Calculated properties

| crystal | space group | system | method | remark | result |
|---|---|---|---|---|---|
| CuRhRuTa | P4mm, no. 99 | - | DFT-PBEsol | - | B_0 254 GPa |
| zinc blende beryllium sulfide | - | +1.5% uniaxial strain parallel to [111] | DFT-PBE | without LO-TO splitting | highest Γ-point phonon frequency 556 cm^-1 |